- V7Tc7Ni3Al4B14 (space group Amm2, #38): r2SCAN modulus of rigidity (G) 172 GPa, E-modulus 423 GPa
- Ba3GaWN5 (space group C2/m, #12), spin-unpolarized: r2SCAN volume 18.5 Å^3/atom
- HfMoO5 (space group Pbcn, #60): r²SCAN+rVV10 volumetric mass density 7.22 g/cm^3, E_compound − E_competing phases 53 meV/atom, cohesive energy per atom 6.65 eV/atom
- SrCa3Mn4O12 (space group Pmc21): r2SCAN net magnetization 0.00 Bohr magnetons per atom
- Li3BiO4 (space group P4_2/mnm, #136): r2SCAN volumetric mass density 6.06 g/cm^3, E_compound − E_competing phases -39 meV/atom, cohesive energy per atom 3.96 eV/atom
- CaZr5C3 (space group P-3, #147): r2SCAN (remark: the magnetic order is undecided) max. atomic moment 0.09 Bohr magnetons, saturation magnetisation μ_0M_s 0.01 T, Fermi-level spin polarization magnitude 16 %
- Li2FeF4 (space group Cmcm, #63): r²SCAN+U max. atomic moment 3.50 Bohr magnetons, saturation magnetisation μ_0M_s 0.00 T, energy by which FM order is favored over the best competing order -1 meV per magnetic atom
- TiSn2SiS6 (space group P-1, #2), spin-unpolarized: r²SCAN+rVV10 volume 23.1 Å^3/atom